Simulation summary

| Compound | Case | Method | Remark | Mean ICOHP of the intact Pd–Pd back bonds before modification, for surface Pd bonded to 1 F of the added atoms [eV] | Final-state average ICOHP of the unbroken back bonds to Pd of surface Pd atoms having 1 added F neighbors [eV] |
|---|---|---|---|---|---|
| Pd(111) + 3.8 F/nm² (adsorbed on the bare surface) | surface unit cell of 0.79 nm² | r2SCAN+rVV10 | from a provisional projection; its electronic state is in doubt; r2SCAN+rVV10's magnetism here may be an artefact | -0.91 | -0.85 |